{"formula": "aluminum nitride", "case": "mercury dopant on an aluminum site, charge 0, spin 1/2, about C3v symmetry", "xc": "HSE06 hybrid DFT", "net unpaired spin on all aluminum atoms combined [electrons]": 0.00, "net unpaired spin on all mercury atoms combined [electrons]": 0.10, "net unpaired spin on all nitrogen atoms combined [electrons]": 0.90}
{"formula": "alpha-alumina", "sg": "R3̄c", "case": "gallium dopant on an aluminum site complexed with a gallium dopant on an aluminum site, charge +1, spin 1/2, about C1 symmetry", "xc": "PBEsol on HSE06 geometries", "net unpaired spin on all aluminum atoms combined [electrons]": -0.01, "net unpaired spin on all gallium atoms combined [electrons]": 0.00, "net unpaired spin on all oxygen atoms combined [electrons]": 1.01}